First-principles data

HfZrC (C2/m) by DFT (r2SCAN) => energy of formation -0.73 eV per atom
CaBe$_{2}$N$_{2}$ (#140) by DFT (r2SCAN) => energy of formation -1.27 eV per atom
KNa$_{2}$ErI$_{6}$ (#5) by r2SCAN+rVV10 => energy of formation -1.54 eV per atom
Fe$_{5}$Co$_{6}$Ge (#71) by DFT (r2SCAN) => energy of formation -0.21 eV per atom
YCuSi (#194) by DFT (PBEsol) => energy of formation -0.73 eV per atom
Sc2Ni3P4 (P-4m2) by DFT (r2SCAN) => energy of formation -1.04 eV per atom
LiLa3Ti2O9 (P21/c) by r2SCANh => energy of formation -3.56 eV per atom
DyInO$_{3}$ (#185) by hybrid DFT (HSE06) => energy of formation -2.67 eV per atom
Zn$_{3}$Sn$_{2}$O$_{7}$ (#36) by DFT (r2SCAN) => energy of formation -1.70 eV per atom
Li$_{2}$TeCl$_{6}$ (#162) by r2SCAN+rVV10 => energy of formation -1.34 eV per atom
Ruddlesden-Popper Ba2ZrO4 (I4/mmm) by r2SCAN0 => energy of formation -3.42 eV per atom
calcite CaCO3 (R-3c) by r2SCAN+rVV10 => energy of formation -2.47 eV per atom [measured: formation enthalpy -288.4 kcal/mol (298 K)]